First-principles data

* HfZr3Al8 [P3m1]: r2SCAN interband contribution to ε2 at 0.5 eV 59, interband contribution to ε2 at 0.75 eV 43, interband contribution to ε2 at 1 eV 40, interband contribution to ε2 at 1.25 eV 42, interband contribution to ε2 at 1.5 eV 29, interband contribution to ε2 at 2 eV 24
* K2AgCuCl5 [Cmc21]: r2SCAN+U+rVV10 average QTAIM charge of K 0.85 e, average QTAIM charge of Ag 0.71 e, average QTAIM charge of Cu 0.87 e, average QTAIM charge of Cl -0.66 e
* MgPaPuO₆ [P3̄1c]: r2SCAN Pu local moment 2.72 μ_B
* Ca₂Ag₃Sn [Fmmm]: r2SCAN average volume of calcium atoms by Bader partitioning 14.8 Å³, average volume of silver atoms by Bader partitioning 27.4 Å³, average volume of tin atoms by Bader partitioning 33.3 Å³
* EuPdCuP₂ [I4̄m2]: r2SCAN color coordinate L* 70, CIE 1976 a* coordinate 2, b* value 2, C*ab 3
* AgPdSnS₄ [Imma]: r2SCAN fractional change in magnetic moment per fractional change in volume 3.94, bulk modulus (K) 80.5 GPa
* La2O2Se [P63/mmc]: r2SCAN m*_DOS (electrons) 1.9 m₀, Nc at 300 K 6.4e+19 cm⁻³, ΔE to next CB 0.15 eV, effective mass of holes 1.4 m₀, density of states effective mass of holes 2.4 m₀, effective DOS Nv (T = 300 K) 9.4e+19 cm⁻³
* Sc₂HfNi [Cmcm]: r2SCAN ΔHf -0.21 eV per atom
* LiMnF₄ [I4₁md]: r2SCAN+U shortest Mn–F bond length 1.84 Å, shortest Li–F bond length 1.99 Å
* ScPu₂Br₆ [C2/m]: r2SCAN+rVV10 mh* (∥ layers) 4.2 m₀, density of states effective mass of holes 9.1 m₀, effective DOS Nv (T = 300 K) 6.9e+20 cm⁻³, separation of the two highest valence bands in the VBM spin channel 0.07 eV
* BaCu₂F₈ [P1̄]: r2SCAN shifted to the HSE06 gap direct-transition absorption onset at α = 1 × 10⁴ cm⁻¹ 3.27 eV, calculated E_onset − Eg 0.35 eV, direct-transition absorption onset at α = 10 × 10⁴ cm⁻¹ 3.97 eV, α_direct at λ = 589 nm 0.00 per μm, theoretical maximum power conversion efficiency of a 0.5 μm thick solar cell from direct absorption 2.5 %
* CaTbCuSe2S [Cmcm]: r2SCAN effective mass of electrons 0.63 m₀
* Na₂C₆O₆S₂Cl₄·2H₂O [P2₁/c]: r2SCAN+rVV10 energy above the convex hull 229 meV atom⁻¹, crystal binding energy relative to isolated atoms 4.44 eV per atom, density ρ 2.25 g/cm^3
* La₄GeTe₂Se [P2/m]: r2SCAN+rVV10 average volume per atom 31.6 Å³ per atom
* CaCdGe [P-62m]: r2SCAN color coordinate L* 82, CIE 1976 a* coordinate 1, b* value 3, C*ab 3
* GdScGeH [I4/mmm]: r2SCAN ΔHf -0.78 eV per atom
* BaAg₂SiTe₂S₂ [C2]: HSE06 calculated smallest direct band-gap energy Eg,dir 1.52 eV, calculated band gap including spin-orbit coupling 1.51 eV, calculated minimum direct band gap with spin-orbit coupling 1.51 eV
* NpTi₂O₆ [C2/m]: HSE06 calculated smallest direct band-gap energy Eg,dir 3.45 eV
* TlCuRuCl₆ [P2₁]: r2SCAN+rVV10 absolute value of the spin moment μS at the Cu site (SOC included) 0.47 μ_B, absolute value of the spin moment μS at the Ru site (SOC included) 0.82 μ_B, total spin moment (SOC included) 1.99 μB per formula unit
* Cs2Pu2F7 [Cmmm]: r2SCAN+U calculated band gap including spin-orbit coupling 0.00 eV
* Ba₂Mg(BO₃)₂ [R3̄m]: r2SCAN m*_DOS (electrons) 2.9 m₀, Nc at 300 K 1.2e+20 cm⁻³, ΔE to next CB 0.01 eV, effective mass of holes 1.6 m₀, density of states effective mass of holes 1.9 m₀, effective DOS Nv (T = 300 K) 6.5e+19 cm⁻³
* BiSbAs [C2/m]: r2SCAN+rVV10 ε′(633 nm) 1.5, imaginary part of the dielectric function at 633 nm 34
* CsNi(SCN)₃ [P2₁/c]: HSE06 calculated smallest direct band-gap energy Eg,dir 3.41 eV
* Sr₈AuIn₂ [C2/m]: r2SCAN shortest Sr–Au bond length 3.32 Å, shortest Sr–In bond length 3.39 Å